Simulation summary

compound, system, theory, remark, result
a-InGaZnO4 terminated by OH at an areal density of 6.9 nm⁻², "band of the Ga-O stretch of O bonded to Ga and Si (mixed with the Si-O stretch of O bonded to Ga and Si; one mode per cell) at the reacting site before the step O-SiH3* + H2O → O-SiH2(OH)* + H2 (earlier: SiH3(NiPr2) binds at O-H and loses NiPr2 as HNiPr2), simulation cell of 1.2 nm²", DFT-PBEsol, "not checked against measurements; one small patch, and a learned potential made the glass; rough, from few k-points", per-cell infrared absorption intensity summed over x and y in the surface plane 44 km/mol
H-passivated Ge(111) surface with one H bonded to each top-layer Ge, "band of the bend of GeH bonded to three Ge (10 modes per cell) at the reacting site before the step Ge-H* + MoO2Cl2 → Ge-MoO2Cl* + HCl, simulation cell of 1.2 nm²", DFT-PBEsol, not checked against measurements, "integrated IR absorption intensity per cell, polarised along the surface normal 0.0 km/mol"
Q³ α-cristobalite SiO2(101) surface (4.9 SiOH nm⁻²), "band of the antisymmetric Mo-Cl stretch of Cl bonded to Mo (one mode per cell) at the reacting site before the step O-MoCl4* + N2H4 → O-MoCl3(NHNH2)* + HCl (earlier: MoCl5 binds at O-H and loses Cl as HCl), simulation cell of 1.6 nm²", rev-vdW-DF2, not checked against measurements, "integrated IR absorption intensity per cell, polarised along the surface normal 1.1 km/mol"
"half a monolayer of O in threefold-hollow sites on Mo(110), 2×1", "band of the umbrella of CH3 bonded to Si (3 modes per cell) at the reacting site after the step SiMe3(NMe2) → SiMe3* + NMe2*, simulation cell of 1.1 nm²", DFT-PBEsol, not checked against measurements; the product may have lower forms, "integrated IR absorption intensity per cell, polarised along the surface normal 14 km/mol"
surface-hydroxylated α-Al2O3(0001) with bridge-bonded OH at an areal density of 15.3 nm⁻², "band of the bend of OH bonded to two Al (the lower in wavenumber of 2 such; 2 modes per cell) at the reacting site before the step O-H* + Ru(EtCp)2 → O-Ru(EtCp)* + EtCpH, simulation cell of 1.4 nm²", DFT-PBEsol, "not checked against measurements; less sure, as it couples to atoms that were held; rough, from few k-points", per-cell infrared absorption intensity summed over x and y in the surface plane 680 km/mol
bare Si(111)-2×2 with adatoms, "band of the symmetric As-H stretch of AsH2 bonded to Si (one mode per cell) at the reacting site after the step AsH3(g) → AsH2* + H* (at an adatom and the nearest rest atom (bare Si and bare Si)), simulation cell of 1.5 nm²", r2SCAN+rVV10, not checked against measurements; the product may have lower forms, "integrated IR absorption intensity per cell, polarised along the surface normal 2.1 km/mol"
bare (0001)-oriented Ru, "band of the skeletal bend at B bonded to two F and Ru (mixed with the Ru-F stretch of F bonded to B and Ru; the higher in wavenumber of 2 such; one mode per cell) at the reacting site before the step F* + BF2* → BF3 (earlier: BF3 dissociates at its bond to F), simulation cell of 1.0 nm²", r2SCAN+rVV10, not checked against measurements, "integrated IR absorption intensity per cell, polarised along the surface normal 12 km/mol"
β-Si3N4(0001) with 6.0 NH2 and 6.0 NH per nm², "band of the symmetric Si-N stretch of NH bonded to two Si (mixed with the motion of the slab's own bonds; one mode per cell) at the reacting site after the step N-H* + SiCl4 → N-SiCl3* + HCl, 1.5 nm² cell", DFT-PBEsol, "not checked against measurements; the product may have lower forms; less sure, as it couples to atoms that were held; rough, from few k-points", per-cell infrared absorption intensity summed over x and y in the surface plane 49 km/mol